DFT results

a near-interface Si dangling bond with three Si neighbours in HfO2/SiO2/Si(001) (0.6 Å into the Si from interface 1, the upper (001) face of Si against SiO2) was studied in HSE06 (remark: one site in one model; shallow levels aren't counted), where its thermodynamically stable charge state with the Fermi level at the Si valence band maximum equals 0.00 e and its thermodynamically stable charge state for E_F at the Si CBM equals -1 e.
The Cr(i) defect in 4H-SiC (in the lowest form on its migration path) was studied in PBEsol (remark: the supercell may bias an open shell's anisotropy; not checked against measurements), where its lowest eigenvalue of the elastic dipole tensor in charge state 0 (positive for lattice expansion) equals 0.7 eV, its second-largest principal component of the elastic dipole tensor for charge state 0 (positive if the defect expands the lattice) equals 13.8 eV and its maximum eigenvalue of the elastic dipole tensor P_ij for q = 0 (positive = expansive) equals 13.8 eV.
An O atom (bonded to 1 Ga and 3 Zn; 3.45 Å from the defect) at an O vacancy holding one H (charge -1; as H on metal; the missing O was bonded to 2 Ga and 2 Zn; nearest metals Ga at 1.1 Å, Ga at 1.7 Å, Zn at 2.5 Å, Ga at 3.2 Å and Zn at 3.4 Å) in Ga-Zn-O in the amorphous phase (Ga:Zn at. ratio 2:1) was studied in LAK on r²SCAN geometries (remark: such values missed their lab check; a learned potential made the glass; metals trap two of the electrons, and in HSE06 such forms are almost never as stable as charge +1; includes a lasting rearrangement of the glass; the sign means little, as η is near 1), where its ¹⁷O NMR quadrupolar coupling parameter C_Q equals 3.51 MHz.
H on O's site in a stack of amorphous HfO2 and amorphous SiO2 between TiN(001) electrodes with 1.7 more O per nm² (2.1 Å from the electrode's outer plane at interface 1 (with the amorphous HfO2), at a site bonded to 2 Hf + 1 Ti, 8.6×10¹³ per cm²) was studied in LAK (remark: one site in one model; only its sign was checked against measurements), where its electron barrier shift (positive for an increase in effective work function) equals -0.13 eV.
Within PBEsol ΔSCF on r²SCAN+rVV10 geometries, a Si atom (in SiH3; bonded to 3 H, and to O of the surface; one of 2 alike) of reacted Si2H6 (split into H3OSi (with O from the slab, with no bond to the surface) and SiH3 (on O)) on bare amorphous InGaZnO4 (coverage 0.86 per nm²) (remark: not checked against measurements; one small patch, and a learned potential made the glass; other products may be lower) is found to have a ΔBE(Si 2p3/2) vs. Si bonded to 3 H and Si in Si2H6(g) of 0.26 eV.
The Nb(Ti) defect in tetragonal TiBaO3 (P4mm) was studied in DD-RSH-CAM (remark: the perfect host is probably unstable at 0 K; this method missed its lab check on levels), where its zero-phonon transition energy for hole capture by the q = 0 defect equals 3.63 eV, its Franck–Condon shift for hole capture at charge 0 equals 1.08 eV, its mean phonon energy of the q → q + 1 hole-capture transition with q = 0 equals 87 meV, its lower limit on the Huang–Rhys factor for hole capture by a center of charge 0 equals 12.5, its crossing-point barrier for nonradiative multiphonon hole capture by the center in charge state 0 equals 1.50 eV and its luminescence peak if a centre of charge 0 captures a hole radiatively equals 2.55 eV.
the splitting of surface-bound CH3C(CH2)(CH3)N into surface-bound CH3C(CH2)CH3 and one nitrogen adatom on the (001) face of beta-Mo2N terminated by molybdenum and nitrogen was studied in RPBE//rev-vdW-DF2, where its forward activation barrier from the adsorbed reactant equals 0.74 eV.
The reaction [C4H7O2]* + HfCl4 → Cl* + [C4H7O2]HfCl3 at a full inhibitor layer of butanoic acid (bound by nPrCOOH + NH2* → C4H7O2* + NH3; 4.3 per nm²) on a-Si3N4 with 4.3 NH2/nm² and 4.3 NH/nm² (1.16 nm² cell) was studied in r²SCAN+rVV10 (remark: an unconfirmed saddle; one patch of a glass that a learned potential made; the slab has a lower form), where its r‡(Hf–O) for the reacting atoms equals 3.39 Å, its r‡(Cl–Si) for the reacting atoms equals 2.75 Å, its r‡(Hf–Cl) for the reacting atoms equals 2.73 Å and its r‡(O–Si) for the reacting atoms equals 1.74 Å.